Simulation summary

At the DFT (PBEsol) level, RbHf3TiN5 (space group R3m) shows a density of 9.77 g/cm³, an energy above competing phases of 47 meV/atom and a states at Fermi level of 0.16 per eV per atom.

At the DFT (r2SCAN) level, SnGe3O8 (space group P-421m) shows a formation energy of -1.80 eV/atom.

According to DFT (r2SCAN), a V_Ca⁰ center in Ca5Sn2Te8 (space group Immm) (Ca-rich) has a formation energy of 4.42 eV.

According to DFT (r2SCAN), Ca3In2Te4 (space group P-3m1) has a magnetic moment of 0.00 μB/atom.